Computed values

With PBEsol, we obtain for S2 Sn1 Zr1 [R$\bar{3}$m] (at 2 GPa) an average volume per atom of 20.7 Å³/atom.

With PBEsol, we obtain for Sn1 Te8 W1 [P422] (on the lattice of TiWTe8) a calculated bandgap energy of 0.00 eV.